formula & symmetry & theory & result \\
\hline
tetragonal CuFeCl$_{4}$ & No. 112 & r²SCAN & density 2.92 g/cc; cohesive energy 3.27 eV per atom \\
monoclinic Fe$_{3}$O$_{5}$ & No. 12 & r²SCAN & density 4.57 g/cc; ΔE vs. competing phases 141 meV/atom; cohesive energy 4.97 eV per atom \\